First-principles data

Q: What does rev-vdW-DF2 give for Si2H6 adsorbate on the clean (110) surface of tantalum (coverage 0.81 per nm², reacted: split into Si2H2 (on Ta) and 4 × H (on Ta), 4 Si-H bonds opened)?
A: The shortest bond from adsorbate Si to surface Ta is 2.54 Å.

Q: What does r2SCAN+rVV10 give for SiH3 on a distorted clean cubic TaN(100) surface (coverage 0.65 per nm², intact) (remark: the thin slab distorts; the surface is metastable, as it has a lower form; at best metastable, as a reacted form is lower in r2SCAN+rVV10)?
A: The shortest bond from adsorbate Si to surface Ta is 2.60 Å, the shortest bond from adsorbate H to surface Ta is 1.97 Å and the largest change in d(Si–H) from the free to the adsorbed molecule is 0.133 Å.

Task: estimate the rev-vdW-DF2 result for SiHI2/TaSi2(10-12) (Si-terminated) (remark: some starts fell apart, so it may be short-lived).
Answer: shortest Si–Ta bond length between adsorbate and surface 2.57 Å, shortest I–Ta bond length between adsorbate and surface 3.12 Å, shortest I–Si bond length between adsorbate and surface 3.13 Å, longest I–Si bond in the adsorbed species 2.68 Å and Si-H bond length of the adsorbed species 1.50 Å